DFT results

Compound; Case; Functional; Remark; Minimum segregation energy over all sites, relative to the most stable bulk W site (negative if bound) [eV]
Ta impurity at the bcc W Σ5 (310)[001] symmetric tilt GB; segregant areal density 1.26 nm^-2; RPBE; the same calculation in r2SCAN missed its lab check; -0.12